Computed values

HfZr2Ni4Ge2Si2 in Immm was studied in AM05 (remark: doubtful: it includes the strain energy of another functional's geometry), where its enthalpy of mixing ΔH_mix from the Immm end members Zr3Ni4Ge2Si2 and Hf3Ni4Ge2Si2 equals 13.89 meV atom⁻¹.